Simulation summary

We ran r²SCAN on La on Al's site next to interstitial H in α-Al2O3 (R-3c) (charge +1, C1 symmetry) and found that its H–O bond length at the defect is 0.984 angstrom, its H...O separation between the hydrogen of the defect and the closest acceptor it points towards is 1.779 angstrom and its net spin magnetic moment is 0 μ_B. We ran RPBE at r2SCAN's lattice on the (Hᵢ–Cu_Zn) defect complex in wurtzite zinc oxide (#186) (q = 0, point group Cs) and found that its H–O bond length at the defect is 0.991 angstrom and its H...O separation between the hydrogen of the defect and the closest acceptor it points towards is 2.245 angstrom. We ran HSE06 at r2SCAN's lattice on Ti on Hf's site next to interstitial H in HfZrO4 (Pc) (polar orthorhombic phase, Hf and Zr in alternate (001) planes, charge +1, C1 symmetry) and found that its H–O bond length at the defect is 0.968 angstrom and its H...O separation between the hydrogen of the defect and the closest acceptor it points towards is 2.105 angstrom. When the (Hᵢ–Fᵢ) defect complex in m-hafnium oxide (charge state +1, C1 symmetry) is calculated with RPBE at r2SCAN's lattice, the H–O bond length at the defect is 0.978 angstrom, the H...O separation between the hydrogen of the defect and the closest acceptor it points towards is 1.868 angstrom and the minimum F-O bond distance at the defect site is 2.186 angstrom. We ran HSE06 at r2SCAN's lattice on the (Hᵢ–Ge_Si) defect complex in alpha-quartz silica (charge state -1, C1 symmetry) (remark: the structure may be metastable in r2SCAN) and found that its H–O bond length at the defect is 0.980 angstrom and its H...O separation between the hydrogen of the defect and the closest acceptor it points towards is 1.635 angstrom. We ran RPBE at r2SCAN's lattice on the (Hᵢ–Si_Zr) defect complex in m-zirconia (charge state +1, C1 symmetry) and found that its H–O bond length at the defect is 0.994 angstrom, its H...O separation between the hydrogen of the defect and the closest acceptor it points towards is 1.691 angstrom and its average distance between the defect Si atom and 4 neighboring O atoms is 1.666 angstrom. We ran RPBE at r2SCAN's lattice on the (Hᵢ–v_Ga) defect complex in β-gallium oxide (#12) (-1 charge state, 4-fold coordinated Ga site, Cs symmetry) and found that its H–O bond length at the defect is 0.981 angstrom and its H...O separation between the hydrogen of the defect and the closest acceptor it points towards is 2.112 angstrom.